ThCr2Si2-type SrCo2P2 in I4/mmm | r2SCAN meta-GGA | Sr 4d partial density of states at the Fermi level per eV per Sr atom 0.32 | Co 3d partial density of states at the Fermi level per eV per Co atom 0.60 | P 3p partial density of states at the Fermi level per eV per P atom 0.31
Hf2Co5AlB2 in P4/mbm | r2SCAN meta-GGA | average Bader charge of Hf 1.66 e | average Bader charge of Co -0.75 e | average Bader charge of Al 1.66 e | average Bader charge of B -0.63 e
Sr3Lu(BO3)3 in R-3 | r2SCAN meta-GGA | ΔE_hull 0.0 meV/atom | E_coh 6.54 eV per atom | density 5.03 g cm⁻³
RbBiMgTe3 in P2_1/m | r2SCAN+rVV10 | average Bader charge of Rb 0.80 e | average Bader charge of Bi 0.85 e | average Bader charge of Mg 1.59 e | average Bader charge of Te -1.08 e
SrHfWO6 in P-31c | r2SCAN meta-GGA | elastic constant C11 239 GPa | elastic constant C12 124 GPa | elastic constant C13 55.1 GPa | elastic constant C33 95.4 GPa | elastic constant C44 39.1 GPa | elastic constant C15 16.1 GPa
KCu2F8 in I422 | r2SCAN meta-GGA | average Bader charge of K 0.93 e | average Bader charge of Cu 1.66 e | average Bader charge of F -0.53 e
ordered Li2BaGe0.5Si0.5 in Pmm2 | r2SCAN meta-GGA | dNN(Li–Li) 2.68 Å | Li–Si nearest-neighbor distance 2.68 Å | Li–Ge nearest-neighbor distance 2.70 Å | Li–Ba nearest-neighbor distance 3.40 Å
CaAg2AlF8 in P2/m | r2SCAN meta-GGA | elastic constant C46 2.5 GPa
Rb2PrPuO6 in Fm-3m | r2SCAN meta-GGA | total magnetic moment μ_tot excluding 4f electrons 0.00 μB per formula unit
L21 Co2HfAl | r2SCAN meta-GGA (remark: metallic, and in good metals electrons carry most of the heat) | B/G 1.51 | longitudinal sound velocity 5.59 km s⁻¹ | transverse elastic wave velocity vt 3.32 km s⁻¹ | average sound velocity 3.67 km s⁻¹ | Debye temperature θD 457 K | lower limit of lattice thermal conductivity 1.2 W/m-K
Sc2Pt4GaSn in Amm2 | r2SCAN meta-GGA | reflectance (λ = 450 nm) 45 % | reflectance (λ = 550 nm) 48 % | reflectance (λ = 633 nm) 54 % | reflectance (λ = 650 nm) 54 %
Mg3Ag4Al in I4/mmm | r2SCAN meta-GGA | Ag–Al nearest-neighbor distance 2.79 Å | Mg–Ag nearest-neighbor distance 2.79 Å